Calculated properties

[HSE06 on r2SCAN+rVV10 geometries] h-BN-like Al0.67Sc0.33N with 16.7% Y substitution on the cation sublattice, layers constrained to be planar, lattice-matched in plane to wurtzite (0001), biaxially strained by +3%, one SQS supercell (Al24Sc16Y8N48) (remark: not checked against measurements): ΔEv (Ev minus that of the wurtzite film, anion-referenced) = 0.62 eV, conduction band offset (this phase's CBM minus the wurtzite film's, aligned on the anions) = -0.37 eV
[HSE06 on r2SCAN+rVV10 geometries] planar-constrained hexagonal h-AlN with 16.7% of the cations replaced by Ca and 16.7% by Ti, lattice-matched in plane to wurtzite (0001), biaxially strained by +1%, one SQS supercell (Al32Ca8Ti8N48) (remark: not checked against measurements): ΔEv (Ev minus that of the wurtzite film, anion-referenced) = 0.49 eV, conduction band offset (this phase's CBM minus the wurtzite film's, aligned on the anions) = -0.50 eV